First-principles data

At the r²SCAN level, the (110) surface plane of Mo$_{3}$WNb$_{4}$ [P4/mmm, No. 123] (top layer Mo3WNb4, then Mo3WNb4) shows a mean of the two principal surface stresses (tension positive) of 3.9 N/m.
According to r2SCAN+rVV10, the (100) surface plane of BiSnZr [P4/nmm, No. 129] (top layer a half-occupied layer of BiSnZr, then BiSnZr) has a mean of the two principal surface stresses (tension positive) of 1.2 N/m.